Computed values

r2SCAN predicts that Co4Ni4Cu5Ru [Pm] (remark: doubtful) has an average volume per atom of 11.2 Å³/atom.